According to HSE06 on r2SCAN geometries, a Ga atom (bonded to 5 O; 3.10 Å from the defect) at interstitial H (charge +1; as a hydroxyl; nearest metals Zn at 2.3 Å, Zn at 2.3 Å, Zn at 2.5 Å, In at 2.6 Å and Ga at 2.9 Å) in non-crystalline InGaZnO4 (remark: such values missed their lab check; a learned potential made the glass; the sign means little, as η is near 1) has a quadrupole interaction constant C_Q of the ⁷¹Ga nucleus of -11.1 MHz.